Computed values

PBEsol predicts that Hf<sub>2</sub>Sc<sub>5</sub>LuN<sub>8</sub> [Immm, no. 71] has a heat of formation of -2.12 eV per atom.
MACE-MPA-0 (machine-learned potential) gives ordered Zn0.5Hg0.5Te0.125S0.125Se0.75 [Pm, no. 6] a heat of formation of -0.41 eV per atom.